Formula & Space group & Case & experiment & Theory & Remark & Formation energy [eV per atom] \\
\hline
Ti4Ag3AuGa8 & I4/mmm & - & - & MACE-MPA-0 (machine-learned potential) & - & -0.31 \\
trigonal Ba3OsSb2O6 & P-3m1 & - & - & LDA & doubtful: it includes the strain energy of another functional's geometry & -1.94 \\
monoclinic CoPdAu2Sn4 & C2/m & - & - & r²SCAN & - & -0.18 \\
monoclinic Ag2Au6GeSb & C2 & - & - & PET-OMAD-S (machine-learned potential) & - & 0.02 \\
orthorhombic SrLa3Te4 & Cmmm & - & - & AM05 & doubtful: it includes the strain energy of another functional's geometry & -1.60 \\
tetragonal ErTi2Ga4 & I4/mmm & - & - & MACE-MPA-0 (machine-learned potential) & - & -0.54 \\
monoclinic Ba3Ga4Pb2 & C2/m & - & - & PBEsol & - & -0.49 \\
monoclinic SrCuZnAs2 & C2 & - & - & vdW-DF2 & doubtful: it includes the strain energy of another functional's geometry & -0.44 \\
trigonal Ru5Ni2Si2Ge2 & P3m1 & - & - & r²SCAN & - & -0.21 \\
trigonal Tl2CuNiCl6 & P-3m1 & - & - & r²SCAN & - & -0.99 \\
monoclinic MgHg2STe2 & Cm & - & - & PBEsol & - & -0.41 \\
tetragonal EuRuAs & P4/nmm & - & - & r²SCAN+D3(BJ) & - & -0.85 \\
orthorhombic Be2CuScTe4 & Ama2 & - & - & HSE06 & - & -0.60 \\
rhombohedral RuNi3Ag3Al & R3m & - & - & PBEsol & - & 0.19 \\
Tl2Ga2Se3S & Fmm2 & - & - & PBEsol & - & -0.55 \\
CaAs4 & P21/c & - & - & r²SCAN & - & -0.53 \\
orthorhombic Cs4AuH3 & Fmmm & Fmmm atomic arrangement & - & HSE06 & - & -0.17 \\
hexagonal TiO2 (titanium(IV) oxide) & P6_3/mmc & - & TiO2 (phase not stated): formation enthalpy = -944.7 kJ/mol (298 K) & LDA & - & -3.17 \\
tetragonal Pb2Cd3SeTe4 & I4mm & - & - & r²SCAN & - & -0.44 \\
tetragonal Sr4Au3Sb & I4/mmm & - & - & HSE06 & - & -0.79 \\
1T-niobium(IV) selenide & P-3m1 & - & - & vdW-DF-C09 & - & -0.87 \\
L12 niobium trialuminide & - & - & NbAl3 (I4/mmm): formation enthalpy = -28.4 kcal/mol (298 K) & WC & - & -0.27 \\
hexagonal MgNi5 & P-62m & - & - & LDA & doubtful: it includes the strain energy of another functional's geometry & -0.02 \\
trigonal CaCu2Se2 & P-3m1 & - & - & SCAN & doubtful: it includes the strain energy of another functional's geometry & -0.93 \\
monoclinic Ru7In3 & C2/m & - & - & r²SCAN & - & 0.26 \\
rhombohedral In4Ga3P3As4 & R3m & - & - & r²SCAN & - & -0.38 \\
rhombohedral ordered Ca2AsBr0.5I0.5 & R-3m & - & - & r²SCAN & - & -1.77 \\
tetragonal Ca2Ir4ZnSi3 & P-4m2 & - & - & TM & - & -0.75 \\
CuPS3 & C2/m & C2/m order with 43% unlike pairs & - & WC & doubtful: it includes the strain energy of another functional's geometry & 0.01 \\
cubic Na2TaBr6 & Fm-3m & - & - & LDA & doubtful: it includes the strain energy of another functional's geometry & -1.32 \\
rhombohedral SnAsS3 & R-3 & - & - & LDA & doubtful: it includes the strain energy of another functional's geometry & -0.27 \\
monoclinic ScMnCl5 & C2/c & - & - & HSE06 & - & -1.97 \\